Computed values

1. GeBi4Te7 in P-3m1, at 3 GPa: AM05 conduction-band effective mass 0.10 m₀; vs experimental value: GeBi4Te7 (P-3m1): electron mass 0.27 m_e (298 K, conductivity mass, strongly degenerate n-type, plasma-edge reflectivity)
2. ordered Al0.75Ga0.25Sb in P-43m: PBEsol0 calculated energy band gap 1.87 eV